DFT results

r²SCAN+rVV10 gives regular Zn-O bond near the a-HfO2/a-In3GaZn2O8 interface (0.4 Å into the amorphous HfO2 from interface 2, total charge 0, reaction: Zn-O + H2 → Zn-H + H-O) (remark: one path at one site in one model; the bonds that change differ from those named; not checked against measurements) an activation energy of the forward reaction of 0.85 eV, an activation energy of the reverse reaction of 0.79 eV and a reaction energy of 0.06 eV.
optB88-vdW//rev-vdW-DF2 gives cyclo-CCCHCHCHCH adsorbed on Ru(10-11) (remark: the same calculation in rev-vdW-DF2 missed its lab check) a formation energy (reference species: CH4(g), H2(g)) of 4.90 eV.
r²SCAN-D4//PBE0-D3(BJ) gives the gas-phase reaction AlCp3 → AlCp2 + Cp (remark: not checked against measurements) a BDE_298 of 253.0 kJ/mol.
CCSD(T)//ωB97X-D3(BJ) predicts that the vapor-phase elimination of atomic O from PtOF to give PtF (remark: not checked against measurements; a ground state's spin is unsure) has a bond cleavage energy at 0 K of 4.35 eV.
HISS gives a Si dangling bond (backed by three Si, a model of the Pb1 centre) with added CH3 near the interface of SiO2 on Si(001) (0.7 Å into the Si from interface 2) (remark: one site in one model; the site was built around H, so may be tight; a lower structure may be missing; not checked against measurements) a passivation reaction energy (negative if exothermic) exchanging atoms with graphite and H2 molecules (Fermi level at mid-gap of Si) of -1.90 eV and a reaction energy ΔE of defect + CH4 → passivated defect + 1/2 H2 (Fermi level at Si midgap, negative when exothermic) of -0.45 eV.
r²SCAN+rVV10 gives trichloro(cyclopentadienyl)hafnium adsorbed on a full inhibitor layer of acetic acid (bound by AcOH + OH* → C2H3O2* + H2O; 3.4 per nm²), less one molecule per cell, on amorphous SiO2 with 4.1 OH per 100 Å² of surface (in-plane cell area 1.45 nm²) (remark: one patch of a glass that a learned potential made; the slab has a lower form) a nearest-neighbour distance from the molecule's Cl to surface H of 2.30 Å, a shortest distance from the molecule's Hf to an inhibitor's O of 2.23 Å, a precursor Hf height above the top non-hydrogen atom of the undisturbed layer of 0.6 Å and a Q_Bader(adsorbate) of -0.02 e.
B3LYP-D4/C-PCM predicts that the second intermediate in the aqueous cleavage of the Si-Si bond of SiHF-Si on an edge of a ten-atom cage cut from silicon and capped with H, as on a (100) face (a cluster model of silicon) by F⁻ (3 further explicit waters, etchant at 1 mol/L, associative path; at this point: with the bond broken and a new group on the center) has an interatomic distance r(Si-Si) for the bond to the departing group of 3.657 Å.
r²SCAN + Boltzmann transport with a constant mean free path predicts that tetragonal BaHg2Tl2 [P42/mnm] (structure optimized with r2SCAN) (remark: not checked against measurements) has a [ρ(B) − ρ(0)]/ρ(0) (orbital, B ⊥ J, mean of three axes, Bλ = 100 T nm) of 3.9 %, a [ρ(B) − ρ(0)]/ρ(0) (orbital, B ⊥ J, mean of three axes, Bλ = 1000 T nm) of 62 %, a longitudinal orbital MR ratio [ρ(B) − ρ(0)]/ρ(0) at Bℓ = 100 T nm, three-axis mean of 2.1 % and a longitudinal orbital MR ratio [ρ(B) − ρ(0)]/ρ(0) at Bℓ = 1000 T nm, three-axis mean of 25 %.